Computed values

| Formula | Symmetry | Case | Functional | Remark | Result |
|---|---|---|---|---|---|
| Cr3Fe3GeAs2 | P-62m | (10-10) surface, 5.1 Å film | PBEsol+DMFT | - | largest paramagnetic-state d-shell local moment at long times 3.780 μB; maximum instantaneous local moment of a d shell 3.961 μB |
| Ta2CrPd9 | P4/mmm | neutral Cr-on-Ta antisite, 24-atom cell | PBEsol+DMFT | - | largest paramagnetic-state d-shell local moment at long times 4.322 μB; maximum instantaneous local moment of a d shell 4.413 μB |
| Ba2LaFe3O9 | P-3m1 | neutral Fe vacancy (site 1 of 2), 45-atom cell | PBEsol+DMFT | - | largest paramagnetic-state d-shell local moment at long times 3.970 μB; maximum instantaneous local moment of a d shell 4.101 μB |
| rhombohedral Cr$_3$Cu$_2$S$_8$Ta | R$\bar{3}$m, No. 166 | point defect $\mathrm{Cd_{Cr}}$, 1 out of 6 | PBEsol+DMFT | not the ground state | largest paramagnetic-state d-shell local moment at long times 3.107 μB; maximum instantaneous local moment of a d shell 3.338 μB |
| Ag4Co3IrTe8 | R-3m | - | PBEsol+DMFT | - | largest paramagnetic-state d-shell local moment at long times 0.133 μB; maximum instantaneous local moment of a d shell 1.314 μB; quasiparticle mass enhancement 1/Z 1.159 |
| tetragonal Co$_2$Fe$_2$Ni (100) surface | I4mm, No. 107 | 6.1 Å thick | PBEsol+DMFT | - | largest paramagnetic-state d-shell local moment at long times 2.523 μB; maximum instantaneous local moment of a d shell 2.750 μB |
| trigonal Pt$_2$RhRu$_3$ (11$\bar{2}$0) surface | P3m1, No. 156 | 4.1 Å thick | PBEsol+DMFT | - | largest paramagnetic-state d-shell local moment at long times 0.322 μB; maximum instantaneous local moment of a d shell 1.652 μB; quasiparticle mass enhancement 1/Z 1.209 |
| tetragonal Al$_4$Co$_3$Pt | P4/mmm, No. 123 | - | PBEsol+DMFT | - | largest paramagnetic-state d-shell local moment at long times 0.133 μB; maximum instantaneous local moment of a d shell 1.320 μB; quasiparticle mass enhancement 1/Z 1.300 |
| trigonal F$_6$GaNiTl | P312, No. 149 | neutral point defect $\mathrm{Tl_{i}}$, periodic cell with 27 atoms | PBEsol+DMFT | - | largest paramagnetic-state d-shell local moment at long times 1.949 μB; maximum instantaneous local moment of a d shell 1.963 μB |
| monoclinic Co$_2$Ni$_6$Pd (001) surface | C2/m, No. 12 | 7.1 Å thick | PBEsol+DMFT | - | largest paramagnetic-state d-shell local moment at long times 1.483 μB; maximum instantaneous local moment of a d shell 1.817 μB; quasiparticle mass enhancement 1/Z 3.712 |
| ScSbNi2O6 | R3 | Zn substituting for Ni (site 2 of 2), 1 in 8 | PBEsol+DMFT | - | largest paramagnetic-state d-shell local moment at long times 1.885 μB; maximum instantaneous local moment of a d shell 1.920 μB |
| monoclinic Al$_8$Mo$_3$ | C2/m, No. 12 | point defect $\mathrm{Fe_{Mo}}$ (12-fold site), 1 out of 9 | PBEsol+DMFT | - | largest paramagnetic-state d-shell local moment at long times 1.579 μB; maximum instantaneous local moment of a d shell 2.064 μB |